| Crystal | Symmetry | System | Theory | Remark | Principal ¹⁷O hyperfine value (smallest in size) [MHz] | Principal ¹⁷O hyperfine value (middle in size) [MHz] | Principal ¹⁷O hyperfine value (largest in size) [MHz] | Core-polarization part of the isotropic ¹⁷O hyperfine coupling [MHz] |
|---|---|---|---|---|---|---|---|---|
| low quartz (SiO₂) | - | vacant O site neighboring H at an interstitial site, charge 0, spin 1/2, about C1 symmetry, nucleus: O with 2 Si at 1.62 to 1.63 Å, 1.63 Å from the atom with the most spin | HSE06 hybrid DFT | this charge is never the stable one | -41.9 | -43.0 | -76.5 | 8.12 |
| monoclinic HfO₂ | P2₁/c | Fe at an interstitial site, charge -1, spin 1/2, about C1 symmetry, nucleus: O with 1 Fe at 2.02 Å and 3 Hf at 2.11 to 2.15 Å, 2.02 Å from the atom with the most spin | HSE06 hybrid DFT | - | -10.8 | -13.9 | -19.3 | 2.24 |